First-principles data

formula & symmetry & case & method & ionization energy [eV] \\
\hline
triclinic CsBi2Br7 & P-1, triclinic & (010) face, top layer Br, then Br and Cs, from the bulk band edges & r2SCAN+rVV10 & 6.87 \\
åkermanite-type Sr2CoSi2O7 & - & (110) face, top layer SiO, then 2 O, from the bulk band edges & r2SCAN+U & 5.56 \\